Calculated properties

GGA-PBEsol predicts that a substitutional tin impurity at the indium site (Sn_In) (site 2 of 8) in In8N5As3 (P3m1, no. 156) (substituted fraction x = 1/24) has an electronic density of states near the Fermi level (within about 0.4 eV) of 0.153 states/eV per atom.
rMS-RPBEl predicts that the magnesium hafnium nitride MgHf3N (R-3m, no. 166) has an electronic density of states near the Fermi level (within about 0.4 eV) of 0.511 states/eV per atom.
MS-B86bl gives the platinum silver fluoride PtAgF6 (P-31c, no. 163) an electronic density of states near the Fermi level (within about 0.4 eV) of 0.729 states/eV per atom.
r²SCAN gives the hafnium tantalum niobium carbide Hf3Ta3NbC7 (P1, no. 1) an electronic density of states near the Fermi level (within about 0.4 eV) of 0.260 states/eV per atom.
BEEF-vdW gives a neutral phosphorus antisite on the zinc site (P_Zn) in barium zinc phosphide BaZn3P3 (Pm-3n, no. 223) (supercell size: 28 atoms) an electronic density of states near the Fermi level (within about 0.4 eV) of 0.130 states/eV per atom.
TM predicts that a substitutional selenium impurity at the phosphorus site (Se_P) in Ca2Cu4Si3P (P4mm, no. 99) (substituted fraction x = 1/4) has an electronic density of states near the Fermi level (within about 0.4 eV) of 0.256 states/eV per atom.
v2-sregTM predicts that ordered HfSb0.5As0.25P0.25 (P-3m1, no. 164) (remark: doubtful) has an electronic density of states near the Fermi level (within about 0.4 eV) of 0.255 states/eV per atom.
GGA-PBEsol predicts that the zirconium ruthenium nitride Zr4RuN2 (Cmcm, no. 63) (remark: doubtful: it relaxed to a cell whose proportions differ from the given one's by over 8%) has an electronic density of states near the Fermi level (within about 0.4 eV) of 0.509 states/eV per atom.
r²SCAN gives a substitutional hafnium impurity at the yttrium site (Hf_Y) in yttrium gold aluminum germanide Y3AuAl3Ge2 (P31m, no. 157) (substituted fraction x = 1/9) an electronic density of states near the Fermi level (within about 0.4 eV) of 0.425 states/eV per atom.
HSE predicts that the Ni-In compound NiIn5 (I4/mcm, no. 140) has an electronic density of states near the Fermi level (within about 0.4 eV) of 0.280 states/eV per atom.
LDA gives a substitutional titanium impurity at the cobalt site (Ti_Co) in L12 CoPt3 (substituted fraction x = 1/8) an electronic density of states near the Fermi level (within about 0.4 eV) of 1.366 states/eV per atom, a spin polarization around the Fermi energy of -39.99 %, a total magnetic moment per cell of 17.62 μB and a highest spin magnetic moment among all atomic sites of 1.842 μB.
GGA-PBEsol gives a substitutional germanium impurity at the aluminum site (Ge_Al) in hafnium aluminum nitride Hf3AlN2 (P63/mmc, no. 194) (substituted fraction x = 1/8) an electronic density of states near the Fermi level (within about 0.4 eV) of 0.340 states/eV per atom.
HSE predicts that a substitutional vanadium impurity at the tungsten site in hexagonal tungsten carbide (substituted fraction x = 1/18) has an electronic density of states near the Fermi level (within about 0.4 eV) of 0.149 states/eV per atom.
GGA-PBEsol predicts that a substitutional gold impurity at the silicon site (Au_Si) in A15 Nb3Si (Pm-3n, no. 223) (substituted fraction x = 1/8) has an electronic density of states near the Fermi level (within about 0.4 eV) of 1.019 states/eV per atom.
HISS gives MnCoP6 (C2/m) an electronic density of states near the Fermi level (within about 0.4 eV) of 0.040 states/eV per atom, a spin polarization around the Fermi energy of -81.50 % and a highest spin magnetic moment among all atomic sites of 2.175 μB.
SG4 predicts that a substitutional silver impurity at the nickel site (Ag_Ni) in barium nickel germanide BaNi2Ge (R-3m, no. 166) (substituted fraction x = 1/16) has an electronic density of states near the Fermi level (within about 0.4 eV) of 0.707 states/eV per atom.